Compound & Symmetry & System & Method & Remark & Result \\
\hline
HfTiN & Cmmm, no. 65 & +3.6% strain applied along the [001] axis & rVV10 & - & density of states within about 0.2 eV of the Fermi level 0.481 states/eV per atom \\
B2 ZnAg & - & - & r2SCAN meta-GGA & - & density of states within about 0.2 eV of the Fermi level 0.234 states/eV per atom; mean Fermi velocity 14.68 10⁵ m/s \\
L10 PtZn & - & - & DFT (PBE) & - & density of states within about 0.2 eV of the Fermi level 0.229 states/eV per atom; mean Fermi velocity 10.79 10⁵ m/s \\
Mg2WB6 & P6/mmm, no. 191 & +2% (0001) biaxial strain & DFT (PBEsol) & - & density of states within about 0.2 eV of the Fermi level 0.261 states/eV per atom; mean in-plane stress, positive in tension 11.15 GPa \\
KCuNbN2 & P-4m2, no. 115 & +0.8% (100) biaxial strain & revTPSS & - & density of states within about 0.2 eV of the Fermi level 0.527 states/eV per atom \\
A15 Nb3Pt & Pm-3n & +2% uniaxial strain along [110], other dimensions held & DFT (PBEsol) & - & density of states within about 0.2 eV of the Fermi level 1.232 states/eV per atom; energy relative to the unstrained cell 6.285 meV/atom; uniaxial stress, positive in tension 6.404 GPa \\
ZrLi & Pm-3m & on the lattice of ZrRu & SCAN & - & density of states within about 0.2 eV of the Fermi level 0.914 states/eV per atom; mean Fermi velocity 3.613 10⁵ m/s \\
CoPtCu2 & Pmmm, no. 47 & - & DFT (PBEsol) & - & density of states within about 0.2 eV of the Fermi level 1.142 states/eV per atom; mean Fermi velocity 2.581 10⁵ m/s; spin polarisation near the Fermi level -71.27 %; largest spin moment on one atom 1.727 μB \\
Sr2ZrPbS6 & P-3m1 & at 4.5 GPa & DFT (PBE) & - & density of states within about 0.2 eV of the Fermi level 0.181 states/eV per atom \\
D022 VNi3 & I4/mmm, no. 139 & - & WC & - & density of states within about 0.2 eV of the Fermi level 0.660 states/eV per atom; mean Fermi velocity 2.738 10⁵ m/s \\
CuGaF4 & R-3m, no. 166 & fixed CuInF4 cell & DFT (PBEsol) & doubtful & density of states within about 0.2 eV of the Fermi level 0.309 states/eV per atom \\
Ga2TeS & R-3m & +1% biaxial strain in the (10-10) plane, other dimensions held & DFT-LDA & - & density of states within about 0.2 eV of the Fermi level 0.449 states/eV per atom; mean Fermi velocity 8.097 10⁵ m/s; energy relative to the unstrained cell 2.123 meV/atom; mean in-plane stress, positive in tension 1.428 GPa \\
YTaAg3Ga3 & P-4m2, no. 115 & - & DFT (PBE) & doubtful & density of states within about 0.2 eV of the Fermi level 0.487 states/eV per atom \\
Ti2VS4Se2 & P3m1, no. 156 & -2% (0001) biaxial strain & PBE+D3(BJ) & - & density of states within about 0.2 eV of the Fermi level 0.383 states/eV per atom; spin polarisation near the Fermi level 5.41 %; largest spin moment on one atom 0.709 μB; energy relative to the unstrained cell 5.638 meV/atom; mean in-plane stress, positive in tension -2.486 GPa \\
Zn2SeTe & R-3m, no. 166 & - & DFT (PBE) & - & density of states within about 0.2 eV of the Fermi level 0.298 states/eV per atom; mean Fermi velocity 6.445 10⁵ m/s \\
CuAu-type NaBi & - & at p = 0.5 GPa & DFT (PBEsol) & - & density of states within about 0.2 eV of the Fermi level 0.353 states/eV per atom; mean Fermi velocity 10.76 10⁵ m/s \\
AgB & P63/mmc & - & DFT (PBEsol) & - & density of states within about 0.2 eV of the Fermi level 0.244 states/eV per atom; mean Fermi velocity 6.120 10⁵ m/s \\
HfV4N5 & Immm, no. 71 & fixed HfTi4N5 cell & r2SCAN meta-GGA & - & density of states within about 0.2 eV of the Fermi level 0.720 states/eV per atom \\
LaIr3Si2 & P6/mmm, no. 191 & - & vdW-DF & - & density of states within about 0.2 eV of the Fermi level 0.259 states/eV per atom \\
MnFePtNi & P4mm, no. 99 & - & r2SCAN meta-GGA & - & density of states within about 0.2 eV of the Fermi level 0.580 states/eV per atom; mean Fermi velocity 4.608 10⁵ m/s; spin polarisation near the Fermi level -50.10 %; largest spin moment on one atom 3.837 μB \\
BaSrNb2O6 & P4/mmm & +4.5% shear strain between [110] and [001] & r2SCAN meta-GGA & - & density of states within about 0.2 eV of the Fermi level 0.257 states/eV per atom; energy relative to the unstrained cell 6.652 meV/atom; shear stress 3.477 GPa \\
AuZnP3 & C2/m, no. 12 & -1.5% strain applied along the [100] axis & DFT (PBE) & - & density of states within about 0.2 eV of the Fermi level 0.242 states/eV per atom \\
SrVAs2 & I4/mmm, no. 139 & - & optB88-vdW & doubtful & density of states within about 0.2 eV of the Fermi level 0.636 states/eV per atom \\
AuCu3Sn4 & P2/m, no. 10 & +3% [100] uniaxial strain, lateral dimensions fixed & DFT (PBEsol) & doubtful: the k-mesh, or the interpolation on it, may be too coarse & density of states within about 0.2 eV of the Fermi level 0.342 states/eV per atom \\